Relaxed structures from a DFT study of the etch step (*O)SiF3 + HF(g) + iPrOH(g) → *OH + CH3(CH(CH3)(OH))(g) + SiF4(g) (HF breaking the last Si-O back bond, with iPrOH as the proton's relay; once the site has reacted with 2 HF) on amorphous SiO2 with 4.1 OH per nm²

They can include metastable forms, forms that only their symmetry keeps from distorting, and reference structures, such as a clean host or a free molecule. Many lattices were held, and may come from another functional. Learned potentials proposed many of the starting structures, and made any amorphous part.

A slab (3 C, 4 F, 22 H, 60 O and 29 Si atoms), relaxed in r2SCAN+rVV10 with the first 34 atoms held:
118
Lattice="12.0481 0 0 -0.1842 12.0409 0 0 0 30" pbc="T T F"
H 6.495 8.504 6
H 1.397 2.37 6.221
H 5.891 4.253 6.189
H 11.44 11.547 6.235
O 0.269 11.591 6.618
O 0.771 2.226 6.933
O 8.161 3.645 7.092
H 10.633 4.226 7.212
Si 6.606 3.958 7.436
Si 6.571 8.685 7.449
Si 0.771 0.764 7.654
O 7.192 10.182 7.744
H 2.94 4.14 7.884
Si 9.444 3.98 8.027
O 5.941 2.668 8.148
O 7.549 7.546 8.092
O 5.076 8.57 8.086
O 2.237 0.405 8.21
O 6.488 5.182 8.481
O 9.145 0.083 8.704
O 11.695 0.874 8.784
O 9.067 5.368 8.81
O 3.884 10.753 8.875
O 9.703 2.679 8.951
Si 7.654 6.183 8.968
Si 7.948 10.878 9.001
Si 3.326 0.06 9.346
Si 10.2 1.178 9.301
Si 4.285 9.267 9.312
O 8.806 9.659 9.647
O 2.968 8.441 9.835
O 6.863 11.426 10.101
O 5.329 9.28 10.562
O 2.308 11.819 10.685
Si 2.949 4.265 9.348
O 2.976 5.864 9.488
Si 5.349 2.518 9.649
O 4.483 1.149 9.661
O 4.318 3.704 10.001
O 1.717 3.573 10.18
O 7.346 6.472 10.527
Si 2.878 7.019 10.582
O 6.586 2.67 10.681
O 10.266 1.042 10.905
Si 9.272 9.528 11.196
O 1.46 6.793 11.338
O 10.818 9.912 11.39
O 4.177 7.032 11.566
Si 1.288 3.236 11.721
Si 7.145 11.523 11.713
O 11.725 3.063 11.794
O 9.02 8.042 11.753
O 9.042 3.145 11.91
Si 7.69 7.141 11.949
Si 4.989 8.412 11.92
Si 10.375 2.197 12.042
Si 7.524 2.537 11.998
O 8.378 10.549 12.065
Si 2.059 0.265 12.157
O 7.765 0.955 12.152
O 2.046 1.892 12.246
O 0.364 11.783 12.33
O 6.439 8.026 12.505
O 1.707 4.515 12.66
Si 11.628 10.424 12.685
Si 1.224 6.065 12.764
O 5.957 11.155 12.755
O 3.995 9.225 12.893
O 8.008 6.056 13.088
O 0.57 9.208 13.08
O 6.742 3.073 13.307
O 11.735 6.099 13.307
O 2.797 11.593 13.28
O 10.417 1.489 13.487
O 2.016 7.027 13.829
H 7.204 3.664 13.939
O 10.651 10.867 13.911
Si 3.435 10.276 13.993
Si 1.275 8.412 14.309
H 6.541 1.454 14.366
Si 6.093 11.228 14.406
Si 10.74 0.33 14.562
Si 8.235 6.224 14.688
Si 11.31 6.47 14.844
O 6.659 0.665 14.923
O 2.348 9.457 14.909
O 4.642 10.745 14.944
O 9.743 6.779 14.961
O 7.177 10.149 14.976
H 8.073 10.478 15.134
O 8.018 4.687 15.166
O 0.034 0.758 15.337
O 0.058 7.865 15.266
H 7.187 8.164 15.252
O 7.203 7.208 15.429
O 9.461 0.215 15.578
H 0.404 4.798 15.871
O 11.617 5.271 15.884
H 8.233 4.34 16.035
H 0.247 0.195 16.109
H 10.592 8.901 16.108
F 8.333 2.363 16.622
O 10.121 9.446 16.762
Si 8.847 0.895 16.884
H 11.201 10.381 17.129
F -0.077 10.982 17.289
H 9.169 7.738 17.412
F 7.683 0.041 17.482
H 11.611 7.521 17.945
C 9.716 8.572 17.866
F 9.943 1.025 18.001
H 7.902 9.696 18.168
C 10.935 8.064 18.609
C 8.782 9.383 18.731
H 11.486 8.896 19.058
H 9.291 10.273 19.114
H 10.626 7.383 19.406
H 8.453 8.785 19.584

A slab (3 C, 4 F, 22 H, 60 O and 29 Si atoms), relaxed in r2SCAN+rVV10 with the first 34 atoms held:
118
Lattice="12.0481 0 0 -0.1842 12.0409 0 0 0 30" pbc="T T F"
H 6.495 8.504 6
H 1.397 2.37 6.221
H 5.891 4.253 6.189
H 11.44 11.547 6.235
O 0.269 11.591 6.618
O 0.771 2.226 6.933
O 8.161 3.645 7.092
H 10.633 4.226 7.212
Si 6.606 3.958 7.436
Si 6.571 8.685 7.449
Si 0.771 0.764 7.654
O 7.192 10.182 7.744
H 2.94 4.14 7.884
Si 9.444 3.98 8.027
O 5.941 2.668 8.148
O 7.549 7.546 8.092
O 5.076 8.57 8.086
O 2.237 0.405 8.21
O 6.488 5.182 8.481
O 9.145 0.083 8.704
O 11.695 0.874 8.784
O 9.067 5.368 8.81
O 3.884 10.753 8.875
O 9.703 2.679 8.951
Si 7.654 6.183 8.968
Si 7.948 10.878 9.001
Si 3.326 0.06 9.346
Si 10.2 1.178 9.301
Si 4.285 9.267 9.312
O 8.806 9.659 9.647
O 2.968 8.441 9.835
O 6.863 11.426 10.101
O 5.329 9.28 10.562
O 2.308 11.819 10.685
Si 2.955 4.267 9.349
O 2.971 5.866 9.496
Si 5.351 2.515 9.649
O 4.48 1.151 9.658
O 4.324 3.706 10.001
O 1.723 3.578 10.181
O 7.351 6.472 10.53
Si 2.88 7.022 10.589
O 6.594 2.655 10.67
O 10.267 1.043 10.902
Si 9.262 9.524 11.196
O 1.466 6.806 11.357
O 10.811 9.909 11.369
O 4.18 7.034 11.57
Si 1.284 3.244 11.719
Si 7.14 11.527 11.717
O 11.721 3.078 11.774
O 9.02 8.038 11.762
O 9.042 3.148 11.909
Si 4.992 8.415 11.923
Si 10.376 2.204 12.033
Si 7.524 2.535 11.994
Si 7.693 7.13 11.959
O 8.365 10.54 12.066
Si 2.058 0.274 12.153
O 7.779 0.955 12.156
O 2.042 1.901 12.247
O 0.361 11.792 12.303
O 6.44 8.016 12.515
Si 11.632 10.428 12.65
O 1.693 4.524 12.665
Si 1.212 6.072 12.775
O 5.943 11.179 12.756
O 3.99 9.224 12.893
O 0.59 9.22 13.036
O 8.019 6.04 13.093
O 6.718 3.092 13.276
O 11.722 6.122 13.318
O 2.793 11.598 13.275
O 10.445 1.491 13.471
H 7.184 3.645 13.943
O 1.982 7.031 13.867
O 10.664 10.867 13.884
Si 3.434 10.284 13.988
Si 1.257 8.443 14.292
H 6.462 1.548 14.35
Si 6.062 11.309 14.411
Si 10.795 0.33 14.536
Si 8.24 6.112 14.7
O 6.513 0.762 14.92
Si 11.335 6.49 14.865
O 2.333 9.474 14.905
O 4.636 10.74 14.945
O 9.753 6.63 15.021
O 7.2 10.301 15.005
O 0.205 0.592 15.205
O 7.969 4.589 15.17
O -0.001 7.955 15.248
H 7.192 8.058 15.195
H 8.053 10.722 15.187
O 7.227 7.123 15.447
O 9.614 0.298 15.642
H 8.421 4.051 15.838
O 11.8 5.361 15.926
H 0.244 1.095 16.025
H 0.682 5.157 16.046
H 10.761 9.119 16.183
F 8.896 2.444 16.619
O 9.982 9.46 16.674
Si 9.582 1.03 17.117
H 10.15 10.457 17.131
H 9.371 7.575 17.204
F 10.933 1.765 17.583
H 7.544 9.198 17.565
C 9.57 8.496 17.752
F 10.245 11.541 17.761
F 8.414 0.663 18.124
H 11.611 7.969 18.231
C 8.299 9.051 18.339
C 10.708 8.332 18.728
H 8.478 10.001 18.849
H 7.909 8.335 19.065
H 10.928 9.278 19.23
H 10.426 7.597 19.486

A slab (3 C, 4 F, 22 H, 60 O and 29 Si atoms), relaxed in r2SCAN+rVV10 with the first 34 atoms held:
118
Lattice="12.0481 0 0 -0.1842 12.0409 0 0 0 30" pbc="T T F"
H 6.495 8.504 6
H 1.397 2.37 6.221
H 5.891 4.253 6.189
H 11.44 11.547 6.235
O 0.269 11.591 6.618
O 0.771 2.226 6.933
O 8.161 3.645 7.092
H 10.633 4.226 7.212
Si 6.606 3.958 7.436
Si 6.571 8.685 7.449
Si 0.771 0.764 7.654
O 7.192 10.182 7.744
H 2.94 4.14 7.884
Si 9.444 3.98 8.027
O 5.941 2.668 8.148
O 7.549 7.546 8.092
O 5.076 8.57 8.086
O 2.237 0.405 8.21
O 6.488 5.182 8.481
O 9.145 0.083 8.704
O 11.695 0.874 8.784
O 9.067 5.368 8.81
O 3.884 10.753 8.875
O 9.703 2.679 8.951
Si 7.654 6.183 8.968
Si 7.948 10.878 9.001
Si 3.326 0.06 9.346
Si 10.2 1.178 9.301
Si 4.285 9.267 9.312
O 8.806 9.659 9.647
O 2.968 8.441 9.835
O 6.863 11.426 10.101
O 5.329 9.28 10.562
O 2.308 11.819 10.685
Si 2.952 4.271 9.346
O 2.968 5.869 9.494
Si 5.345 2.519 9.649
O 4.48 1.151 9.656
O 4.322 3.712 9.998
O 1.723 3.569 10.169
O 7.335 6.456 10.526
Si 2.859 7.023 10.59
O 6.57 2.656 10.696
O 10.275 1.058 10.904
Si 9.228 9.512 11.212
O 1.44 6.797 11.344
O 10.748 9.931 11.48
O 4.158 7.04 11.576
Si 1.286 3.252 11.71
Si 7.119 11.547 11.704
O 11.719 3.105 11.761
O 8.998 8.02 11.756
O 9.031 3.174 11.871
Si 4.983 8.41 11.923
Si 10.37 2.243 12.012
Si 7.529 2.533 11.997
Si 7.676 7.104 11.956
O 7.824 0.953 12.123
O 8.284 10.49 12.099
Si 2.038 0.266 12.151
O 2.019 1.894 12.242
O 0.341 11.777 12.284
O 6.43 7.999 12.507
O 1.711 4.525 12.649
Si 11.601 10.455 12.741
O 5.889 11.257 12.715
Si 1.217 6.072 12.783
O 4.026 9.241 12.917
O 8.001 6.016 13.086
O 0.523 9.235 13.151
O 6.769 3.034 13.329
O 11.738 6.102 13.348
O 2.766 11.584 13.275
O 10.408 1.563 13.471
O 2.027 7.058 13.81
H 7.249 3.615 13.959
Si 3.425 10.287 14.002
O 10.683 10.996 13.993
H 7.876 9.974 14.148
Si 1.269 8.409 14.342
Si 6.079 11.204 14.361
Si 10.954 0.502 14.546
H 6.652 1.384 14.491
Si 8.263 6.136 14.688
O 7.114 9.993 14.746
Si 11.328 6.47 14.901
O 9.742 6.766 14.948
O 2.356 9.459 14.925
O 4.624 10.804 14.95
O 6.822 0.549 14.958
O 0.453 0.737 14.982
O 8.129 4.585 15.138
H 7.057 7.988 15.219
O 0.09 7.847 15.322
H 0.639 1.551 15.46
O 7.181 7.054 15.453
O 9.976 0.543 15.873
F 10.817 2.775 16.001
H 8.389 4.191 15.984
H 11.395 4.451 15.954
O 11.777 5.344 15.954
H 10.145 9.142 16.094
H 9.272 11.304 16.391
O 8.969 10.521 17.016
H 11.696 10.877 16.956
Si 9.951 1.758 17.062
F 8.801 2.894 17.147
C 10.048 9.472 17.128
H 8.549 8.003 17.607
C 11.322 10.102 17.629
H 0.039 9.326 17.696
H 8.852 11.03 17.851
H 10.212 7.55 18.013
C 9.497 8.376 17.997
F 9.048 0.763 18.055
F 11.171 1.777 18.093
H 11.185 10.537 18.625
H 9.362 8.72 19.027

A slab (3 C, 4 F, 22 H, 60 O and 29 Si atoms), relaxed in r2SCAN+rVV10 with the first 34 atoms held:
118
Lattice="12.0481 0 0 -0.1842 12.0409 0 0 0 30" pbc="T T F"
H 6.495 8.504 6
H 1.397 2.37 6.221
H 5.891 4.253 6.189
H 11.44 11.547 6.235
O 0.269 11.591 6.618
O 0.771 2.226 6.933
O 8.161 3.645 7.092
H 10.633 4.226 7.212
Si 6.606 3.958 7.436
Si 6.571 8.685 7.449
Si 0.771 0.764 7.654
O 7.192 10.182 7.744
H 2.94 4.14 7.884
Si 9.444 3.98 8.027
O 5.941 2.668 8.148
O 7.549 7.546 8.092
O 5.076 8.57 8.086
O 2.237 0.405 8.21
O 6.488 5.182 8.481
O 9.145 0.083 8.704
O 11.695 0.874 8.784
O 9.067 5.368 8.81
O 3.884 10.753 8.875
O 9.703 2.679 8.951
Si 7.654 6.183 8.968
Si 7.948 10.878 9.001
Si 3.326 0.06 9.346
Si 10.2 1.178 9.301
Si 4.285 9.267 9.312
O 8.806 9.659 9.647
O 2.968 8.441 9.835
O 6.863 11.426 10.101
O 5.329 9.28 10.562
O 2.308 11.819 10.685
Si 2.947 4.275 9.344
O 2.97 5.872 9.495
Si 5.341 2.522 9.648
O 4.479 1.151 9.658
O 4.311 3.709 9.997
O 1.71 3.58 10.163
O 7.331 6.464 10.523
Si 2.863 7.025 10.592
O 6.561 2.675 10.697
O 10.266 1.06 10.906
Si 9.252 9.515 11.205
O 1.444 6.798 11.344
O 10.789 9.894 11.459
O 4.158 7.045 11.581
Si 1.275 3.261 11.703
O 9 8.026 11.747
Si 7.146 11.524 11.714
O 11.706 3.114 11.758
O 9.013 3.169 11.882
Si 7.678 7.117 11.95
Si 4.984 8.417 11.927
Si 10.358 2.251 12.005
Si 7.505 2.536 12.007
Si 2.03 0.275 12.141
O 7.77 0.956 12.139
O 8.37 10.544 12.072
O 2.005 1.901 12.232
O 0.331 11.786 12.269
O 6.428 8.002 12.51
O 1.704 4.526 12.649
Si 11.623 10.438 12.72
Si 1.22 6.076 12.783
O 5.963 11.141 12.756
O 4.019 9.248 12.918
O 8.013 6.017 13.068
O 0.559 9.235 13.137
O 6.755 3.037 13.344
O 11.74 6.112 13.342
O 2.747 11.592 13.269
O 10.41 1.569 13.471
O 2.036 7.053 13.814
H 7.231 3.632 13.962
Si 3.418 10.304 13.995
O 10.731 10.992 13.992
Si 1.285 8.41 14.342
Si 6.113 11.125 14.4
Si 11.016 0.501 14.493
H 6.753 1.289 14.534
Si 8.264 6.15 14.668
Si 11.33 6.483 14.894
O 9.746 6.768 14.944
O 2.364 9.465 14.93
O 7.049 9.887 14.893
O 4.603 10.855 14.933
O 6.936 0.449 14.985
O 0.492 0.772 14.961
O 8.137 4.599 15.132
H 7.022 7.987 15.127
O 0.098 7.856 15.313
H 0.675 1.608 15.402
O 7.175 7.069 15.415
H 7.726 10.108 15.56
O 10.03 0.544 15.866
H 11.388 4.469 15.939
O 11.787 5.352 15.944
F 10.819 2.745 16
H 8.362 4.245 16.002
H 10.169 9.057 16.03
H 9.445 11.622 16.21
O 8.958 10.501 16.768
H 11.689 10.792 16.914
C 9.98 9.451 17.027
Si 9.947 1.8 17.091
F 8.832 2.962 17.184
H 8.443 8.003 17.474
C 11.226 10.082 17.604
H 8.651 10.88 17.611
H -0.089 9.298 17.806
C 9.362 8.397 17.911
F 9.009 0.772 17.97
H 10.068 7.571 18.029
F 11.136 1.813 18.145
H 11.008 10.599 18.545
H 9.15 8.799 18.908

A slab (3 C, 4 F, 22 H, 60 O and 29 Si atoms), relaxed in r2SCAN+rVV10 with the first 34 atoms held:
118
Lattice="12.0481 0 0 -0.1842 12.0409 0 0 0 30" pbc="T T F"
H 6.495 8.504 6
H 1.397 2.37 6.221
H 5.891 4.253 6.189
H 11.44 11.547 6.235
O 0.269 11.591 6.618
O 0.771 2.226 6.933
O 8.161 3.645 7.092
H 10.633 4.226 7.212
Si 6.606 3.958 7.436
Si 6.571 8.685 7.449
Si 0.771 0.764 7.654
O 7.192 10.182 7.744
H 2.94 4.14 7.884
Si 9.444 3.98 8.027
O 5.941 2.668 8.148
O 7.549 7.546 8.092
O 5.076 8.57 8.086
O 2.237 0.405 8.21
O 6.488 5.182 8.481
O 9.145 0.083 8.704
O 11.695 0.874 8.784
O 9.067 5.368 8.81
O 3.884 10.753 8.875
O 9.703 2.679 8.951
Si 7.654 6.183 8.968
Si 7.948 10.878 9.001
Si 3.326 0.06 9.346
Si 10.2 1.178 9.301
Si 4.285 9.267 9.312
O 8.806 9.659 9.647
O 2.968 8.441 9.835
O 6.863 11.426 10.101
O 5.329 9.28 10.562
O 2.308 11.819 10.685
Si 2.954 4.272 9.344
O 2.972 5.87 9.491
Si 5.346 2.52 9.649
O 4.48 1.152 9.658
O 4.322 3.712 9.998
O 1.723 3.574 10.165
O 7.328 6.457 10.527
Si 2.863 7.022 10.587
O 6.574 2.669 10.69
O 10.256 1.048 10.906
Si 9.258 9.514 11.201
O 1.443 6.795 11.34
O 10.8 9.874 11.43
O 4.158 7.04 11.577
O 11.707 3.106 11.731
Si 1.273 3.251 11.701
O 8.992 8.026 11.75
Si 7.145 11.519 11.717
O 9.031 3.153 11.889
Si 7.666 7.125 11.947
Si 4.973 8.419 11.923
Si 10.377 2.224 12.021
Si 7.521 2.535 11.998
Si 2.021 0.268 12.142
O 8.375 10.546 12.064
O 7.748 0.953 12.165
O 2.002 1.896 12.24
O 0.331 11.77 12.252
O 6.419 8.009 12.511
O 1.69 4.522 12.65
Si 11.613 10.431 12.704
Si 1.213 6.073 12.775
O 5.964 11.128 12.762
O 3.993 9.243 12.901
O 7.979 6.032 13.09
O 0.563 9.226 13.113
O 6.769 3.082 13.325
O 11.729 6.123 13.333
O 2.746 11.593 13.273
O 10.463 1.565 13.482
O 2.026 7.042 13.816
H 7.245 3.698 13.908
O 10.684 10.94 13.945
Si 3.406 10.295 13.99
Si 1.277 8.412 14.323
Si 6.091 11.162 14.408
H 6.728 1.344 14.477
Si 10.884 0.426 14.557
Si 8.209 6.264 14.68
Si 11.292 6.521 14.862
O 9.714 6.831 14.903
O 2.353 9.456 14.927
O 7.087 9.978 14.922
O 4.596 10.808 14.938
O 6.771 0.532 15.002
O 0.388 0.655 15.022
H 7.037 8.164 15.134
O 8.058 4.762 15.321
O 0.091 7.86 15.304
O 7.149 7.229 15.407
H 0.612 1.484 15.451
H 7.712 10.19 15.646
O 9.858 0.591 15.783
O 11.672 5.345 15.914
H 7.519 4.695 16.116
H 10.132 9.158 16.064
H 10.972 4.736 16.163
H 9.336 11.843 16.245
O 8.811 10.354 17.003
C 9.933 9.419 17.104
H 11.445 10.974 17.105
H 8.616 7.745 17.439
C 11.137 10.115 17.704
H -0.071 9.418 17.751
H 10.316 7.457 17.881
C 9.508 8.194 17.884
H 8.435 10.488 17.882
F 9.949 4.625 18.21
F 7.41 4.759 18.223
H 10.919 10.459 18.721
H 9.298 8.453 18.929
Si 8.684 4.634 19.125
F 8.619 3.309 19.942
F 8.746 5.846 20.103

A slab (3 C, 4 F, 22 H, 60 O and 29 Si atoms), relaxed in r2SCAN+rVV10 with the first 34 atoms held:
118
Lattice="12.0481 0 0 -0.1842 12.0409 0 0 0 30" pbc="T T F"
H 6.495 8.504 6
H 1.397 2.37 6.221
H 5.891 4.253 6.189
H 11.44 11.547 6.235
O 0.269 11.591 6.618
O 0.771 2.226 6.933
O 8.161 3.645 7.092
H 10.633 4.226 7.212
Si 6.606 3.958 7.436
Si 6.571 8.685 7.449
Si 0.771 0.764 7.654
O 7.192 10.182 7.744
H 2.94 4.14 7.884
Si 9.444 3.98 8.027
O 5.941 2.668 8.148
O 7.549 7.546 8.092
O 5.076 8.57 8.086
O 2.237 0.405 8.21
O 6.488 5.182 8.481
O 9.145 0.083 8.704
O 11.695 0.874 8.784
O 9.067 5.368 8.81
O 3.884 10.753 8.875
O 9.703 2.679 8.951
Si 7.654 6.183 8.968
Si 7.948 10.878 9.001
Si 3.326 0.06 9.346
Si 10.2 1.178 9.301
Si 4.285 9.267 9.312
O 8.806 9.659 9.647
O 2.968 8.441 9.835
O 6.863 11.426 10.101
O 5.329 9.28 10.562
O 2.308 11.819 10.685
Si 2.948 4.266 9.348
O 2.977 5.865 9.488
Si 5.347 2.518 9.648
O 4.483 1.148 9.659
O 4.316 3.703 10.001
O 1.713 3.575 10.176
O 7.352 6.471 10.529
Si 2.876 7.019 10.583
O 6.585 2.672 10.679
O 10.267 1.043 10.905
Si 9.271 9.533 11.197
O 1.458 6.791 11.338
O 10.814 9.927 11.395
O 4.176 7.033 11.566
Si 1.29 3.239 11.72
Si 7.142 11.528 11.713
O 11.727 3.061 11.799
O 9.022 8.046 11.754
O 9.043 3.15 11.903
Si 7.694 7.142 11.95
Si 4.989 8.411 11.92
Si 10.372 2.199 12.04
Si 7.525 2.541 11.993
O 8.372 10.551 12.067
Si 2.062 0.271 12.156
O 7.767 0.959 12.15
O 2.055 1.897 12.241
O 0.365 11.799 12.334
O 6.44 8.023 12.505
O 1.706 4.518 12.657
Si 11.629 10.439 12.687
Si 1.222 6.065 12.768
O 5.95 11.166 12.751
O 3.997 9.228 12.892
O 8.019 6.059 13.092
O 0.573 9.224 13.077
O 6.743 3.078 13.303
O 11.727 6.101 13.301
O 2.798 11.597 13.279
O 10.403 1.5 13.491
O 2.011 7.041 13.821
H 7.197 3.674 13.933
O 10.657 10.884 13.918
Si 3.435 10.279 13.992
Si 1.276 8.422 14.303
H 6.527 1.467 14.36
Si 6.086 11.237 14.401
Si 10.716 0.341 14.571
Si 8.24 6.231 14.691
Si 11.336 6.479 14.848
O 6.641 0.678 14.919
O 2.347 9.465 14.909
O 4.642 10.746 14.944
O 9.759 6.743 14.968
O 7.178 10.164 14.965
H 8.076 10.501 15.097
O 8.006 4.695 15.179
O 0.05 7.891 15.26
H 7.204 8.184 15.254
O 12.029 0.803 15.375
O 7.222 7.228 15.433
O 9.421 0.207 15.566
H 11.764 4.431 15.714
O 11.863 5.369 15.897
H 8.016 4.411 16.095
H 0.2 0.262 16.163
H 10.775 8.947 16.168
F 8.296 2.346 16.628
O 10.276 9.487 16.808
Si 8.794 0.871 16.875
H 11.288 10.471 17.206
F -0.037 11.125 17.391
F 7.623 0.012 17.454
H 9.288 7.804 17.468
H 11.731 7.491 17.938
C 9.874 8.617 17.914
F 9.88 0.984 18.005
H 8.11 9.804 18.274
C 11.098 8.066 18.619
C 8.991 9.451 18.811
H 11.692 8.879 19.043
H 9.544 10.316 19.191
H 10.791 7.402 19.431
H 8.66 8.856 19.665

A slab (3 C, 4 F, 22 H, 60 O and 29 Si atoms), relaxed in r2SCAN+rVV10 with the first 34 atoms held:
118
Lattice="12.0481 0 0 -0.1842 12.0409 0 0 0 30" pbc="T T F"
H 6.495 8.504 6
H 1.397 2.37 6.221
H 5.891 4.253 6.189
H 11.44 11.547 6.235
O 0.269 11.591 6.618
O 0.771 2.226 6.933
O 8.161 3.645 7.092
H 10.633 4.226 7.212
Si 6.606 3.958 7.436
Si 6.571 8.685 7.449
Si 0.771 0.764 7.654
O 7.192 10.182 7.744
H 2.94 4.14 7.884
Si 9.444 3.98 8.027
O 5.941 2.668 8.148
O 7.549 7.546 8.092
O 5.076 8.57 8.086
O 2.237 0.405 8.21
O 6.488 5.182 8.481
O 9.145 0.083 8.704
O 11.695 0.874 8.784
O 9.067 5.368 8.81
O 3.884 10.753 8.875
O 9.703 2.679 8.951
Si 7.654 6.183 8.968
Si 7.948 10.878 9.001
Si 3.326 0.06 9.346
Si 10.2 1.178 9.301
Si 4.285 9.267 9.312
O 8.806 9.659 9.647
O 2.968 8.441 9.835
O 6.863 11.426 10.101
O 5.329 9.28 10.562
O 2.308 11.819 10.685
Si 2.958 4.269 9.349
O 2.972 5.867 9.493
Si 5.349 2.516 9.649
O 4.48 1.151 9.656
O 4.332 3.713 9.999
O 1.735 3.567 10.179
O 7.33 6.469 10.522
Si 2.866 7.021 10.589
O 6.581 2.643 10.689
O 10.279 1.055 10.906
Si 9.255 9.51 11.2
O 1.448 6.799 11.345
O 10.789 9.912 11.419
O 4.171 7.034 11.569
Si 1.294 3.247 11.721
Si 7.135 11.537 11.704
O 11.727 3.1 11.757
O 9.011 8.02 11.751
O 9.04 3.166 11.875
Si 7.679 7.119 11.946
Si 4.987 8.409 11.92
Si 10.383 2.235 12.023
Si 7.539 2.528 11.991
O 7.824 0.947 12.14
O 8.314 10.494 12.085
Si 2.054 0.258 12.161
O 2.027 1.887 12.25
O 0.366 11.761 12.337
O 6.439 8.017 12.509
O 1.713 4.528 12.657
Si 11.589 10.435 12.721
O 5.918 11.23 12.728
Si 1.221 6.079 12.783
O 4.017 9.234 12.902
O 7.988 6.015 13.068
O 0.491 9.214 13.177
O 6.764 3.044 13.312
O 11.742 6.097 13.348
O 2.8 11.588 13.285
O 10.434 1.573 13.486
O 2.025 7.058 13.819
H 7.242 3.62 13.948
O 10.562 10.946 13.877
Si 3.436 10.27 14.004
H 7.979 10.185 14.203
H 6.523 1.485 14.387
Si 1.254 8.407 14.369
Si 6.074 11.265 14.375
Si 10.745 0.402 14.549
Si 8.245 6.165 14.665
O 7.23 10.174 14.822
O 6.629 0.685 14.934
Si 11.288 6.478 14.884
O 9.715 6.807 14.914
O 2.36 9.453 14.922
O 4.655 10.743 14.953
O 8.103 4.618 15.138
H 7.049 8.016 15.174
O 0.095 0.773 15.265
O 0.103 7.796 15.348
O 7.153 7.085 15.417
O 9.508 0.351 15.603
H 0.354 0.098 15.915
O 11.48 5.235 15.905
H 8.35 4.273 16
H 0.294 4.831 16.029
H 8.768 9.907 16.336
F 11.853 10.459 16.581
H 10.928 10.155 16.688
F 8.338 2.363 16.805
Si 8.889 0.89 16.961
O 9.495 9.79 16.967
H 9.101 7.781 17.261
F 7.54 12.026 17.483
C 9.196 8.689 17.869
H 7.071 9.096 17.878
F 9.978 0.962 18.091
H 11.297 8.358 18.234
C 7.893 8.963 18.588
C 10.383 8.565 18.795
H 7.641 8.121 19.237
H 7.974 9.868 19.196
H 10.523 9.491 19.361
H 10.219 7.748 19.502

A slab (3 C, 4 F, 22 H, 60 O and 29 Si atoms), relaxed in r2SCAN+rVV10 with the first 34 atoms held:
118
Lattice="12.0481 0 0 -0.1842 12.0409 0 0 0 30" pbc="T T F"
H 6.495 8.504 6
H 1.397 2.37 6.221
H 5.891 4.253 6.189
H 11.44 11.547 6.235
O 0.269 11.591 6.618
O 0.771 2.226 6.933
O 8.161 3.645 7.092
H 10.633 4.226 7.212
Si 6.606 3.958 7.436
Si 6.571 8.685 7.449
Si 0.771 0.764 7.654
O 7.192 10.182 7.744
H 2.94 4.14 7.884
Si 9.444 3.98 8.027
O 5.941 2.668 8.148
O 7.549 7.546 8.092
O 5.076 8.57 8.086
O 2.237 0.405 8.21
O 6.488 5.182 8.481
O 9.145 0.083 8.704
O 11.695 0.874 8.784
O 9.067 5.368 8.81
O 3.884 10.753 8.875
O 9.703 2.679 8.951
Si 7.654 6.183 8.968
Si 7.948 10.878 9.001
Si 3.326 0.06 9.346
Si 10.2 1.178 9.301
Si 4.285 9.267 9.312
O 8.806 9.659 9.647
O 2.968 8.441 9.835
O 6.863 11.426 10.101
O 5.329 9.28 10.562
O 2.308 11.819 10.685
Si 2.952 4.271 9.348
O 2.969 5.869 9.497
Si 5.344 2.518 9.646
O 4.479 1.151 9.657
O 4.323 3.711 9.999
O 1.724 3.576 10.177
O 7.321 6.474 10.521
Si 2.865 7.024 10.591
O 6.577 2.66 10.68
O 10.273 1.057 10.907
Si 9.268 9.515 11.197
O 1.448 6.807 11.351
O 10.811 9.887 11.415
O 4.167 7.039 11.575
Si 1.282 3.253 11.716
O 9.006 8.024 11.748
Si 7.151 11.521 11.715
O 11.715 3.111 11.756
O 9.03 3.165 11.881
Si 7.676 7.131 11.941
Si 4.981 8.418 11.919
Si 10.375 2.236 12.022
Si 7.526 2.53 11.985
O 7.789 0.952 12.142
O 8.361 10.523 12.062
Si 2.042 0.265 12.153
O 2.016 1.894 12.242
O 0.357 11.764 12.313
O 6.426 8.011 12.522
O 1.707 4.531 12.658
Si 11.594 10.434 12.718
Si 1.222 6.084 12.786
O 5.964 11.167 12.766
O 4.011 9.238 12.906
O 7.985 6.013 13.058
O 0.508 9.219 13.176
O 6.744 3.061 13.299
O 2.784 11.596 13.28
O 11.743 6.104 13.355
O 10.434 1.577 13.485
O 2.027 7.056 13.831
H 7.246 3.605 13.94
O 10.592 10.95 13.886
Si 3.431 10.289 14
H 6.562 1.439 14.384
Si 1.261 8.417 14.372
Si 6.107 11.234 14.417
Si 10.77 0.407 14.544
Si 8.287 6.139 14.642
O 6.692 0.658 14.948
Si 11.304 6.484 14.891
O 9.725 6.803 14.931
H 7.092 9.259 14.875
O 2.369 9.456 14.926
O 4.639 10.772 14.947
O 7.238 10.209 14.993
O 8.11 4.601 15.126
O 0.136 0.789 15.229
H 6.323 6.905 15.384
O 7.246 7.174 15.368
O 0.109 7.805 15.354
O 9.564 0.388 15.632
H 0.406 0.116 15.877
H 8.482 4.209 15.924
O 11.488 5.237 15.908
H 0.289 4.8 16.003
H 8.868 10.025 16.2
F -0.155 10.492 16.582
H 10.949 10.221 16.679
F 8.509 2.449 16.831
O 9.518 9.924 16.919
Si 8.997 0.949 16.999
H 9.171 7.897 17.126
F 7.792 0.127 17.561
H 7.051 9.156 17.582
C 9.175 8.791 17.76
F 10.104 0.995 18.113
H 11.242 8.522 18.324
C 7.801 8.998 18.361
C 10.269 8.678 18.796
H 7.512 8.118 18.941
H 7.799 9.87 19.02
H 10.317 9.59 19.398
H 10.067 7.835 19.461
